First-principles data

Formula; Symmetry; Functional; Result
Ti3CuAl2; P2/m, monoclinic; PBEsol; calculated band gap 0.00 eV
BaGe3; I4/mmm; r2SCAN; density of states within about 0.4 eV of the Fermi level 0.377 states/eV per atom